Simulation summary

[r2SCAN meta-GGA] Ti₈Al₂CN₅ in No. 164, nitrogen-site oxygen (site 3 of 3), x_O = 5%: density of states within about 0.4 eV of the Fermi energy = 0.334 states/eV per atom
[HISS] Sr₂Pd₄SnSb₃ in No. 115: density of states within about 0.4 eV of the Fermi energy = 0.380 states/eV per atom
[MS-B86bl] TiMo3S5Se3 in P3m1, Te substituting for Se (site 3 of 3), 1 in 9: density of states within about 0.4 eV of the Fermi energy = 0.135 states/eV per atom
[rMS-RPBEl] MoIr3 in P63/mmc, Lu substituting for Mo, 1 in 6: density of states within about 0.4 eV of the Fermi energy = 0.515 states/eV per atom